Computed values

[EAM (force field)] Fe2CoAl (space group P4/mmm) (remark: doubtful: it relaxed to a cell whose proportions differ from the given one's by over 8%; without LO-TO splitting): highest phonon wavenumber at q = 0 (without LO–TO splitting) = 297 cm-1
[PBEsol] YSc4N5 (space group I4/m) (remark: without LO-TO splitting): highest phonon wavenumber at q = 0 (without LO–TO splitting) = 568 cm-1
[PBEsol] Hf2TiC3 (space group P-3m1) (remark: without LO-TO splitting): highest phonon wavenumber at q = 0 (without LO–TO splitting) = 687 cm-1
[PBE] PtNiGeSi (space group P2_1/m) (remark: without LO-TO splitting): highest phonon wavenumber at q = 0 (without LO–TO splitting) = 358 cm-1
[PET-OMat-S (machine-learned potential)] TiNbGe4 (space group F222) (remark: without LO-TO splitting): highest phonon wavenumber at q = 0 (without LO–TO splitting) = 283 cm-1
[PBEsol] Co2PdNi (space group Pmmm) (remark: without LO-TO splitting): highest phonon wavenumber at q = 0 (without LO–TO splitting) = 261 cm-1
[PBEsol] AuCu3Sn4 (space group P-3m1) (remark: without LO-TO splitting): highest phonon wavenumber at q = 0 (without LO–TO splitting) = 231 cm-1
[SevenNet-l3i5 (machine-learned potential)] CuGaSSe (space group Cc) (remark: without LO-TO splitting): highest phonon wavenumber at q = 0 (without LO–TO splitting) = 310 cm-1
[LDA] HfZrC (space group Pmn21) (remark: without LO-TO splitting): highest phonon wavenumber at q = 0 (without LO–TO splitting) = 629 cm-1
[EAM (force field)] FeCoPd2 (space group Pmmm) (remark: without LO-TO splitting): highest phonon wavenumber at q = 0 (without LO–TO splitting) = 252 cm-1
[PBE] HfZrN2 (space group Pmmn) (remark: without LO-TO splitting): highest phonon wavenumber at q = 0 (without LO–TO splitting) = 630 cm-1
[PET-OMat-S (machine-learned potential)] CoNiGeSi (space group Pmc21) (remark: without LO-TO splitting): highest phonon wavenumber at q = 0 (without LO–TO splitting) = 385 cm-1